Simulation summary

Task: estimate the r2SCAN meta-GGA result for HfTi$_{4}$N$_{6}$ [C2/m].
Answer: average volume per atom 11 Å³ per atom